Calculated properties

1. the reaction SiH3Cl* → SiH3* + Cl* on Si-terminated TaSi2(10-12) precovered with 3.9 N(CH3)2 per nm², 1.53 nm² cell: harmonic transition-state theory on rev-vdW-DF2 (remark: this method missed its lab check on clean surfaces' barriers; the layer rearranges into a higher form than its reference, and a lower one may exist) log10 of the reaction probability per collision from the gas (300 °C, if the layer doesn't block it) -10.2